DFT results

O4 Sn1 V1 (I4₁md) / r2SCAN+U / vibrational entropy (50 K): 4.2 J/(mol K)